Computed values

crystal  system  method  remark  energy of the pair of substitutional Si and a vacancy on Ir sites above the most stable state of Si there [eV]
diffusive transport of silicon along the Ir(111)/TiN(111) coincidence interface (TiN terminated by Ti)  16:13 heterointerface supercell, azimuthal angle 13.9°, misfit strain of 0.8% and 0.8% accommodated in TiN  r²SCAN  this method missed its lab check; an idealized interface; metastable, as the host can rebuild around the defect  1.03